Calculated properties

## a-SiO2 slab with 4.1 surface OH per nm², reaction O-[C5H13O2Si]* + Hf(OtBu)4 → O-Hf(OtBu)3* + [C5H13O2Si]OtBu (Hf(OtBu)4 = tetrakis(tert-butoxo)hafnium) at a full inhibitor layer of trimethoxy(propyl)silane (bound by Si(nPr)(OMe)3 + H* → SiC5H13O2* + CH4O; 2.8 per nm²), 1.45 nm² supercell, gas pressure 10 Pa
transition-state theory on rev-vdW-DF2//r2SCAN+rVV10 results
remark: not checked against measurements; from a constrained structure, not a true saddle; one patch of a glass that a learned potential made; the final products' energy is unknown; the slab has a lower form; with estimated vibrations
log10 of the net rate per site in s⁻¹, ignoring competing reactions (150 °C): -66.9
log10 of the net rate per site in s⁻¹, ignoring competing reactions (250 °C): -55.7
log10 of the net rate per site in s⁻¹, ignoring competing reactions (350 °C): -48.1

## a-Si3N4 with 4.3 NH2/nm² and 4.3 NH/nm², reaction N-H* + HfCl4 → N-HfCl3* + HCl at a full inhibitor layer of HCOOH (bound by HCOOH + NH2* → CHO2* + NH3; 4.3 per nm²), 1.16 nm² supercell, gas pressure 10 Pa
transition-state theory on optB88-vdW//r2SCAN+rVV10 results
remark: not checked against measurements; its edge-sharing tetrahedra may be unusually reactive; one patch of a glass that a learned potential made; the slab has a lower form; with estimated vibrations
log10 of the net rate per site in s⁻¹, ignoring competing reactions (150 °C): -7.2
log10 of the net rate per site in s⁻¹, ignoring competing reactions (250 °C): -3.3
log10 of the net rate per site in s⁻¹, ignoring competing reactions (350 °C): -1.1

## bare W(110) slab, reaction Ta(NMe2)5 → Ta(NMe2)4* + NMe2* (Ta(NMe2)5 = pentakis(dimethylamido)tantalum) at a full inhibitor layer of acetic acid (bound by AcOH → C2H3O2* + ½ H2; 7.4 per nm²), less one molecule per cell,, 1.48 nm² supercell, gas pressure 10 Pa
transition-state theory on r2SCAN+rVV10 results
remark: not checked against measurements; from a constrained structure, not a true saddle; the final products' energy is unknown; the inhibitors move aside, over an unknown barrier; with estimated vibrations
log10 of the net rate per site in s⁻¹, ignoring competing reactions (150 °C): -80.0
log10 of the net rate per site in s⁻¹, ignoring competing reactions (250 °C): -65.9
log10 of the net rate per site in s⁻¹, ignoring competing reactions (350 °C): -56.3